Simulation summary

Nb4N3 (I4/mmm), tin diffusing by the vacancy mechanism, replacing niobium, with a niobium-site vacancy as its partner; r2SCAN; Bader charge of Sn (at the transition state): 0.49 e; magnetic moment of Sn (at the transition state): 0 μB; relaxation volume (at the transition state): 1.5 Å³; shortest Sn-N distance (at the transition state): 2.31 Å; shortest Sn-Nb distance (at the transition state): 2.95 Å